First-principles data

LaIrRhAs$_{2}$(100) (space group P4/nmm), d$_{slab}$ = 8.6 Å by PBEsol -> density of electronic states g(E) within roughly 0.2 eV on either side of the Fermi level 0.562 states/eV per atom
B19 VPt by HSE06 -> density of electronic states g(E) within roughly 0.2 eV on either side of the Fermi level 0.768 states/eV per atom, mean Fermi velocity ⟨v$_{F}$⟩ 4.286 10⁵ m/s
SrAuZn2Sn (space group I4mm), (100) surface, 6.7 Å film by HSE06 -> density of electronic states g(E) within roughly 0.2 eV on either side of the Fermi level 0.419 states/eV per atom
LaRhSb$_{2}$(100) (space group P4/nmm), d$_{slab}$ = 13.1 Å by HSE06 -> density of electronic states g(E) within roughly 0.2 eV on either side of the Fermi level 0.504 states/eV per atom
Sr3Ca5 (space group R-3m), (11-20) surface, 6.0 Å film by HSE06 (remark: doubtful) -> density of electronic states g(E) within roughly 0.2 eV on either side of the Fermi level 1.469 states/eV per atom
Mg$_{3}$Sc$_{4}$Hf(110) (space group P4/mmm), d$_{slab}$ = 9.1 Å by r2SCAN -> density of electronic states g(E) within roughly 0.2 eV on either side of the Fermi level 1.170 states/eV per atom
RuWO5 (space group Pmma), (100) surface, 9.6 Å film by HSE03 -> density of electronic states g(E) within roughly 0.2 eV on either side of the Fermi level 0.228 states/eV per atom
BaMn2Bi2 (space group I4/mmm), (101) surface, 4.3 Å film by r2SCAN (remark: not the ground state) -> density of electronic states g(E) within roughly 0.2 eV on either side of the Fermi level 0.627 states/eV per atom, spin polarization near the Fermi level -74.80 %, maximum local spin moment 4.559 Bohr magnetons
TaSn$_{2}$S$_{2}$Se$_{4}$ (space group C2/m), atomically thin sheet, 1L by HSE06+D3(BJ) -> density of electronic states g(E) within roughly 0.2 eV on either side of the Fermi level 0.100 states/eV per atom
Au$_{3}$Sb$_{2}$(010) (space group Pbam), d$_{slab}$ = 12.6 Å by HISS+SOC (remark: doubtful) -> density of electronic states g(E) within roughly 0.2 eV on either side of the Fermi level 0.305 states/eV per atom
ZrAgAl(10$\bar{1}$0) (space group P$\bar{6}$2m), d$_{slab}$ = 5.9 Å by PBEsol -> density of electronic states g(E) within roughly 0.2 eV on either side of the Fermi level 1.230 states/eV per atom
ordered MnAs$_{0.5}$Sb$_{0.5}$(11$\bar{2}$0) (space group P$\bar{6}$m2), d$_{slab}$ = 3.7 Å by HSE06 -> density of electronic states g(E) within roughly 0.2 eV on either side of the Fermi level 0.285 states/eV per atom, maximum local spin moment 4.265 Bohr magnetons
Sr$_{2}$PtAl(11$\bar{2}$0) (space group R3m), d$_{slab}$ = 4.3 Å by r2SCAN (remark: doubtful) -> density of electronic states g(E) within roughly 0.2 eV on either side of the Fermi level 0.513 states/eV per atom
Hf$_{3}$ZrCN$_{2}$(11$\bar{2}$0) (space group R3m), d$_{slab}$ = 4.8 Å by PBEsol -> density of electronic states g(E) within roughly 0.2 eV on either side of the Fermi level 0.635 states/eV per atom
LaVOSe$_{2}$ (space group C2/m) by PBEsol -> density of electronic states g(E) within roughly 0.2 eV on either side of the Fermi level 0.790 states/eV per atom, spin polarization near the Fermi level 96.65 %, maximum local spin moment 1.892 Bohr magnetons
Ni2Au3CuSn6 (space group P-31m), (11-20) surface, 3.6 Å film by AM05 -> density of electronic states g(E) within roughly 0.2 eV on either side of the Fermi level 0.664 states/eV per atom